DFT results

DFT-r2SCAN gives Pd₃C [No. 167] a theoretical density of 10.45 g/cc, an energy relative to competing phases of 170 meV per atom, an E_coh per atom of 4.81 eV atom⁻¹ and a DOS(EF) of 0.39 per eV per atom.
DFT-r2SCAN predicts that the (2-1-13) surface plane of Mo₃S₃Br [No. 148] has a surface energy per unit area of 0.44 J/m2.
r²SCAN with independent particles and HSE06's gap, where absorption reaches 1 per μm gives hexagonal perovskite rubidium magnesium hydride (remark: by direct transitions alone, 1.26 eV above the indirect gap) a threshold energy hν for an absorption coefficient of 1 per micron of 4.90 eV.
isotropic Eliashberg theory in PBEsol gives LaMgCu [No. 189] an isotropic Migdal–Eliashberg critical temperature of 3.1 K.
DFT-r2SCAN predicts that CsSbS2 [P21/c] has an E_f of -0.88 eV atom⁻¹.
DFT-r2SCAN predicts that BaGa2As2O7 [R32] has a theoretical density of 4.31 g/cc, an energy relative to competing phases of 0 meV per atom and an E_coh per atom of 4.80 eV atom⁻¹.
DFT-r2SCAN gives lithium diselenide [No. 194] a net magnetic moment μ of 0.00 μB per atom.
DFT-r2SCAN predicts that the (10-2) surface plane of K₃TbCl₆ [No. 14] has a surface energy per unit area of 0.21 J/m2.